1. palladium dioxide (PdO2) [P42/mnm, no. 136], (001) face, PdO2 termination above PdO2: DFT-r2SCAN surface energy σ 1.91 J m-2
2. TiTaO4 [I41md], (100) surface, ending in O over TiTaO2: r²SCAN+U surface energy σ 1.04 J m-2
3. Ba4YSbO8 [Cmmm], (101) surface, ending in O over Ba4YSbO6: DFT-r2SCAN surface energy σ 0.93 J m-2
4. defect chalcopyrite HgGa2S4 [I-4], (100) surface, ending in half a plane of S over half a plane of S and HgGa2: DFT-r2SCAN surface energy σ 0.47 J m-2
5. LaIrIn4 [Cmcm], (010) surface, ending in half a plane of In over In: DFT-r2SCAN surface energy σ 0.98 J m-2
6. B1 sodium chloride, (210) face, half a layer of NaCl termination above NaCl: DFT-r2SCAN surface energy σ 0.33 J m-2; vs expt.: NaCl (Fm-3m): surface energy 0.3 J/m² (in air, splitting)
7. rock-salt europium sulfide, (110) face, half a layer of EuS termination above EuS: r²SCAN+rVV10 surface energy σ 1.01 J m-2
8. HfZrN2 [R-3m], (0001) surface, ending in half a plane of Zr over N: DFT-r2SCAN surface energy σ 2.84 J m-2
9. rubidium sodium sulfide RbNaS [P4/nmm, no. 129], (100) face, RbNaS termination above RbNaS: r²SCAN+rVV10 surface energy σ 0.49 J m-2
10. Y-Al compound Y5Al [P4/mmm, no. 123], (100) face, half a layer of Y termination above Y2Al: DFT-r2SCAN surface energy σ 1.14 J m-2
11. Ho-Co-Al compound Ho6Co2Al [Immm, no. 71], (100) face, Ho termination above Ho and Ho2Co2Al: DFT-r2SCAN surface energy σ 1.23 J m-2
12. 3R-silver indium oxide, (01-12) face, O termination above AgIn: DFT-r2SCAN surface energy σ 0.78 J m-2
13. dolomite (calcium magnesium carbonate), (0001) face, half a layer of Mg termination above CO3: DFT-r2SCAN surface energy σ 1.00 J m-2
14. barium manganese bismuth fluoride BaMnBiF [P4/nmm, no. 129], (100) face, BaMnBiF termination above BaMnBiF: r²SCAN+rVV10 surface energy σ 0.81 J m-2
15. AgAuS4 [P2/c], (010) surface, ending in Ag over 2 S: DFT-r2SCAN surface energy σ 0.22 J m-2
16. La6AsTe3S2 [C2/m], (10-1) surface, ending in 3 La over AsTe3S2: r²SCAN+rVV10 surface energy σ 0.71 J m-2
17. barium aluminum phosphide Ba3Al2P4 [Pnma, no. 62], (101) face, 2 Ba termination above Ba: r²SCAN+rVV10 surface energy σ 0.69 J m-2
18. CaFe2O4-type calcium gallate, (001) face, O termination above O and 2 Ga: DFT-r2SCAN surface energy σ 1.32 J m-2
19. C5H9CdClN2S3 [P-1, no. 2], (-111) face, 3 H termination above H: r²SCAN+rVV10 surface energy σ 0.15 J m-2
20. Sr2GeSe2S2 [Ama2], (010) surface, ending in S over 2 Se, Ge, Sr, S and 2 Sr: r²SCAN+rVV10 surface energy σ 0.86 J m-2
21. BaSrSnSe4 [Ama2], (010) surface, ending in half a plane of Ba over Se: r²SCAN+rVV10 surface energy σ 0.49 J m-2
22. Zr3(AsO4)4(O2)2 [P-1], (1-11) surface, ending in O over 2 O (out of 3 O), O (out of 3 O) and As: DFT-r2SCAN surface energy σ 0.49 J m-2
23. MgB [R-3m], (0001) surface, ending in Mg over 2 B: DFT-r2SCAN surface energy σ 0.94 J m-2
24. chromium nickel phosphide CrNiP [Pnma, no. 62], (210) face, P termination above Cr: DFT-r2SCAN surface energy σ 1.43 J m-2